{"formula": "AlMg", "sg": "R-3m", "xc": "PET-MAD-S 1.6 (machine-learned potential)", "remark": "without LO-TO splitting", "highest optical phonon frequency at Γ [cm^-1]": 313}
{"formula": "SnFeGe", "sg": "Ima2", "case": "spins ferromagnetic", "xc": "DFT-LDA", "N(E) within ~0.4 eV of EF [states/eV per atom]": 0.573, "spin polarization near the Fermi level [%]": -28.62, "max. atomic spin moment ms [μB]": 1.541}
{"formula": "SnMgO2", "sg": "P4mm", "case": "P = 4 GPa", "xc": "PBE+D3(BJ)", "(V − V0)/V0 [%]": -12.32}
{"formula": "Co2RuV3Si3", "sg": "Imm2", "xc": "DFT (PBEsol)", "N(E) within ~0.2 eV of EF [states/eV per atom]": 0.521}